Calculated properties

According to DFT (r2SCAN), TaVW3 [#63] has a ρ × λ (worst axis) of 13.6 ×10⁻¹⁶ Ω m².

At the DFT (r2SCAN) level, Hf2Ni6Pt [#12] shows a ρ × λ (worst axis) of 15.1 ×10⁻¹⁶ Ω m².

At the r²SCAN+rVV10 level, Tl5SbSe6 [C2/m] shows a ρ × λ (worst axis) of 103 ×10⁻¹⁶ Ω m².

At the DFT (r2SCAN) level, MgNi [#194] shows a ρ × λ (worst axis) of 15.6 ×10⁻¹⁶ Ω m².

At the DFT (r2SCAN) level, Sc2Co3Sn [P63/mmc] shows a ρ × λ (worst axis) of 29.3 ×10⁻¹⁶ Ω m² and a transport spin polarisation of 21 %.

According to DFT (r2SCAN), Zr4AgIn5 [#123] has a ρ × λ (worst axis) of 25.4 ×10⁻¹⁶ Ω m².

At the DFT (r2SCAN) level, Y3Cu6Sn5 [#71] shows a ρ × λ (worst axis) of 43.8 ×10⁻¹⁶ Ω m².

At the r²SCAN+rVV10 level, Y5SbTe4 [#139] shows a ρ × λ (worst axis) of 68.0 ×10⁻¹⁶ Ω m².

According to DFT (r2SCAN), CuInSn2 [#160] has a ρ × λ (worst axis) of 14.9 ×10⁻¹⁶ Ω m².

At the DFT (r2SCAN) level, La2Co2Ga2N [C2/m] shows a ρ × λ (worst axis) of 128 ×10⁻¹⁶ Ω m².

At the DFT (r2SCAN) level, Mg3NiPd2 [P-3m1] shows a ρ × λ (worst axis) of 9.68 ×10⁻¹⁶ Ω m² and a transport spin polarisation of 32 %.

At the DFT (r2SCAN) level, CaAu2Al4 [#62] shows a ρ × λ (worst axis) of 62.2 ×10⁻¹⁶ Ω m².

According to DFT (r2SCAN), Ca2AuGa3 [#8] has a ρ × λ (worst axis) of 26.0 ×10⁻¹⁶ Ω m².

According to DFT (r2SCAN), Pd5PtCu6 [#12] has a ρ × λ (worst axis) of 13.5 ×10⁻¹⁶ Ω m².

At the DFT (r2SCAN) level, Sr2MgAl [P4/mmm] shows a ρ × λ (worst axis) of 26.0 ×10⁻¹⁶ Ω m².

At the DFT (r2SCAN) level, Ca2Ru2SnSi [#99] shows a ρ × λ (worst axis) of 87.0 ×10⁻¹⁶ Ω m².